First-principles data

monoclinic V5CuO12 (C2) by r²SCAN+U → capacity on filling it with Li 52 mAh/g
triclinic TaMnO4 (P-1) by r²SCAN+U → capacity on filling it with Li 87 mAh/g